DFT results

AgCuY₂ (#38) by HSE06 -> theoretical energy gap 0.00 eV
MnLiCl₆ (#12), in the unit cell of LiTcCl₆ by PBEsol+DMFT -> theoretical energy gap 0.00 eV
Ir₃Sc₂Ca (#123) by HSE12s -> theoretical energy gap 0.00 eV
PtRu (#51) by AM05 -> theoretical energy gap 0.00 eV